Calculated properties

With ωB97X-D3(BJ), we obtain for gaseous AsOBr2⁺ (singlet, rearranged, cation of: dibromooxoarsenic) a zero-point energy of 0.143 eV.
Calculations on gaseous GaCl3(NHMe2) (name: trichloro(dimethylamine)gallium) with ωB97X-D3(BJ) yield a zero-point energy of 2.749 eV.
With ωB97X-D3(BJ), we obtain for gaseous GeH2(SiH3)⁺ (singlet, cation of: dihydrido(silyl)germanium) a zero-point energy of 1.076 eV, a lowest harmonic wavenumber of 50 cm-1 and a highest harmonic wavenumber of 2333 cm-1.
With ωB97X-D3(BJ), we obtain for gaseous Ru(CO)2(PH3)⁻ (doublet, anion of: dicarbonyl(phosphine)ruthenium) a zero-point energy of 1.173 eV.